Computed values

At the r2SCAN ΔSCF on r2SCAN+rVV10 geometries level, a surface Ti atom (bonded to 8 Si, and to F of the adsorbate; 0.1 Å above the adsorbate-free surface's top heavy atom; one of 3 alike) beside reacted SF6 (split into F3S (on Si) and 3 × F (on Ti)) on clean C54-TiSi2(001) (surface coverage 0.64 nm⁻²) (remark: its lab check passed, but had no case like this; the thin slab distorts; the surface is metastable, as it has a lower form; other products may be lower) shows a binding energy offset of the titanium 2p3/2 photoemission peak from the substrate's own peak of 1.11 eV, an initial-state contribution to the substrate-referenced titanium 2p3/2 binding-energy shift of 1.30 eV and a final-state contribution to the Ti 2p3/2 core-level shift relative to the substrate peak of -0.19 eV.

At the PBEsol ΔSCF on r2SCAN+rVV10 geometries level, a surface Ti atom (bonded to 5 N; 0.2 Å below the surface's top heavy atom; one of 13 alike) of pristine TiN (100) facet (remark: its lab check passed, but had no case like this) shows a binding energy offset of the titanium 2p3/2 photoemission peak from the substrate's own peak of 0.03 eV.